a-InGaZnO₄ obtained at a quenching rate of 270 K ps⁻¹, Zn atom (bonded to 4 O; 3.51 Å from the defect) at interstitial H (charge -1; as H on metal; nearest metals Ga at 1.6 Å, Zn at 2.3 Å, Zn at 2.5 Å, In at 3.1 Å and Ga at 3.1 Å)
functional: DFT-r2SCAN
remark: not checked against measurements; a learned potential made the glass; usually not the lowest form at this charge; without the cell's charged background, about 0.2 eV higher per unit of positive charge; with the core hole its sign may differ
initial-state zinc 1s core-electron binding energy minus its mean value in the film without defects: 0.10 eV
Zn 1s binding energy shift in the initial-state approximation, relative to the same atom without the defect: -0.39 eV